{"compound": "NbRh", "space_group": "P4/mmm", "method": "r²SCAN", "D_calc [g/cm3]": 10.40, "decomposition energy (negative if stable) [meV atom⁻¹]": 0, "cohesive energy [eV per atom]": 6.39, "total DOS at the Fermi energy [per eV per atom]": 0.79}
{"compound": "AgBiO2", "space_group": "R-3m", "method": "r²SCAN", "D_calc [g/cm3]": 7.87}
{"compound": "CdP2", "space_group": "I4_122", "method": "r²SCAN+rVV10", "D_calc [g/cm3]": 4.38, "decomposition energy (negative if stable) [meV atom⁻¹]": 10, "cohesive energy [eV per atom]": 2.97, "experiment": "CdP2 (α, Pna21): density = 4.19 g/cm³ (single crystal, directly measured density)"}
{"compound": "NiSiSrZn", "space_group": "Cmcm", "method": "r²SCAN", "D_calc [g/cm3]": 5.17, "decomposition energy (negative if stable) [meV atom⁻¹]": 47, "cohesive energy [eV per atom]": 3.58, "total DOS at the Fermi energy [per eV per atom]": 0.60}
{"compound": "SrHCl", "space_group": "P4/nmm", "method": "r²SCAN", "D_calc [g/cm3]": 3.51, "decomposition energy (negative if stable) [meV atom⁻¹]": -49, "cohesive energy [eV per atom]": 3.63, "experiment": "density = 3.48 g/cm³ (PbClF type, 298 K)"}
{"compound": "BePtSi3", "space_group": "R3m", "method": "r²SCAN", "D_calc [g/cm3]": 5.95, "decomposition energy (negative if stable) [meV atom⁻¹]": 192, "cohesive energy [eV per atom]": 4.85, "total DOS at the Fermi energy [per eV per atom]": 0.27}
{"compound": "HRuZr", "space_group": "P4/mmm", "method": "GGA-PBE", "D_calc [g/cm3]": 8.51, "decomposition energy (negative if stable) [meV atom⁻¹]": 88, "cohesive energy [eV per atom]": 5.49, "total DOS at the Fermi energy [per eV per atom]": 0.48}
{"compound": "tiemannite (HgSe)", "method": "r²SCAN+rVV10", "D_calc [g/cm3]": 8.00, "cohesive energy [eV per atom]": 1.95, "total DOS at the Fermi energy [per eV per atom]": 0.007, "experiment": "density = 8.21 g/cm³ (cubic, 298 K), cohesive energy = 344 kJ/mol, or 1.78 eV per atom (heats of formation)"}
{"compound": "SrAg", "space_group": "Pnma", "method": "r²SCAN+rVV10", "D_calc [g/cm3]": 5.25, "decomposition energy (negative if stable) [meV atom⁻¹]": -31, "cohesive energy [eV per atom]": 2.82, "total DOS at the Fermi energy [per eV per atom]": 0.56, "experiment": "SrAg (orthorhombic, Pnma): density = 5.13 g/cm³ (X-ray diffraction)"}
{"compound": "F6Li2U", "space_group": "P321", "method": "r²SCAN+U", "D_calc [g/cm3]": 6.16}
{"compound": "CsZnNbTe4", "space_group": "I-4", "method": "r²SCAN", "D_calc [g/cm3]": 4.90, "cohesive energy [eV per atom]": 3.21}
{"compound": "CrHoO4", "space_group": "I4_1/a", "method": "r²SCAN", "D_calc [g/cm3]": 6.75, "decomposition energy (negative if stable) [meV atom⁻¹]": 9}
{"compound": "PtTe2Y2", "space_group": "R-3m", "method": "r²SCAN+rVV10", "D_calc [g/cm3]": 6.74, "decomposition energy (negative if stable) [meV atom⁻¹]": 364, "cohesive energy [eV per atom]": 5.14, "total DOS at the Fermi energy [per eV per atom]": 0.10}
{"compound": "Al2GaGe3", "space_group": "P2/m", "method": "r²SCAN", "D_calc [g/cm3]": 5.36, "decomposition energy (negative if stable) [meV atom⁻¹]": 318, "cohesive energy [eV per atom]": 3.29, "total DOS at the Fermi energy [per eV per atom]": 0.40}
{"compound": "AlO4W", "space_group": "C2/m", "method": "r²SCAN+rVV10", "D_calc [g/cm3]": 7.73, "cohesive energy [eV per atom]": 6.68, "experiment": "density = 7.69 g/cm³ (single crystal)"}
{"compound": "TaPdTe5", "space_group": "Cmcm", "method": "r²SCAN+rVV10", "D_calc [g/cm3]": 7.81, "decomposition energy (negative if stable) [meV atom⁻¹]": -11, "cohesive energy [eV per atom]": 3.98, "total DOS at the Fermi energy [per eV per atom]": 0.24}
{"compound": "La3AsO4(AsO4)(N3)", "space_group": "P1", "method": "r²SCAN+rVV10", "D_calc [g/cm3]": 5.27, "cohesive energy [eV per atom]": 5.71}
{"compound": "K2PdF4", "space_group": "C2/m", "method": "r²SCAN", "D_calc [g/cm3]": 3.60, "decomposition energy (negative if stable) [meV atom⁻¹]": -30, "cohesive energy [eV per atom]": 3.72}
{"compound": "GeHPO3·H2O", "space_group": "P1", "method": "r²SCAN", "D_calc [g/cm3]": 2.67, "decomposition energy (negative if stable) [meV atom⁻¹]": 84, "cohesive energy [eV per atom]": 4.20}
{"compound": "Br6CaPb2", "space_group": "Immm", "method": "r²SCAN", "D_calc [g/cm3]": 5.34, "decomposition energy (negative if stable) [meV atom⁻¹]": 52, "cohesive energy [eV per atom]": 3.17}
{"compound": "zeta-O5V2", "space_group": "C2/m", "method": "r²SCAN", "D_calc [g/cm3]": 3.46, "decomposition energy (negative if stable) [meV atom⁻¹]": 32, "cohesive energy [eV per atom]": 5.81, "experiment": "O5V2 (Pmmn): density = 3.352 g/cm³ (295.75 K, pyknometry); O5V2 (orthorhombic, Pmmn): cohesive energy = 3802 kJ/mol (atomization energy at 0 K)"}
{"compound": "BaS3Te", "space_group": "R3c", "method": "r²SCAN", "D_calc [g/cm3]": 3.90, "decomposition energy (negative if stable) [meV atom⁻¹]": 43, "cohesive energy [eV per atom]": 3.66}
{"compound": "BeTc2", "space_group": "I4/mcm", "method": "r²SCAN", "D_calc [g/cm3]": 9.56, "cohesive energy [eV per atom]": 5.73, "total DOS at the Fermi energy [per eV per atom]": 0.533}
{"compound": "ErNbO4", "space_group": "Cmc21", "method": "r²SCAN", "D_calc [g/cm3]": 6.90}
{"compound": "Li2WO4", "space_group": "P2/c", "method": "r²SCAN", "D_calc [g/cm3]": 5.95, "cohesive energy [eV per atom]": 5.61}
{"compound": "As4RbRh4Sr", "space_group": "Cmmm", "method": "r²SCAN", "D_calc [g/cm3]": 6.99, "decomposition energy (negative if stable) [meV atom⁻¹]": 32, "cohesive energy [eV per atom]": 4.35, "total DOS at the Fermi energy [per eV per atom]": 0.46}
{"compound": "GaLa3", "space_group": "Pm-3m", "method": "r²SCAN", "D_calc [g/cm3]": 6.73, "decomposition energy (negative if stable) [meV atom⁻¹]": 64, "cohesive energy [eV per atom]": 3.97, "total DOS at the Fermi energy [per eV per atom]": 1.44}
{"compound": "aragonite-type BLaO3", "method": "r²SCAN", "D_calc [g/cm3]": 5.30, "cohesive energy [eV per atom]": 7.07, "experiment": "BLaO3 (high-temperature monoclinic, P21/m): density = 5.06 g/cm³ (directly measured density)"}
{"compound": "Al2C2Y", "space_group": "P-3m1", "method": "r²SCAN", "D_calc [g/cm3]": 4.06, "decomposition energy (negative if stable) [meV atom⁻¹]": 318, "cohesive energy [eV per atom]": 5.45}
{"compound": "O3PbSe", "space_group": "R3m", "method": "r²SCAN+rVV10", "D_calc [g/cm3]": 6.77, "decomposition energy (negative if stable) [meV atom⁻¹]": 44, "cohesive energy [eV per atom]": 3.99, "experiment": "O3PbSe (molybdomenite, P21/m): density = 7.12 g/cm³ (calculated from X-ray cell)"}
{"compound": "Al2Ga2Yb", "space_group": "I4/mmm", "method": "r²SCAN", "D_calc [g/cm3]": 6.40, "decomposition energy (negative if stable) [meV atom⁻¹]": -34, "cohesive energy [eV per atom]": 3.41}
{"compound": "O8TiZr3", "space_group": "Fmm2", "method": "r²SCAN", "D_calc [g/cm3]": 5.62, "decomposition energy (negative if stable) [meV atom⁻¹]": 22, "cohesive energy [eV per atom]": 7.32}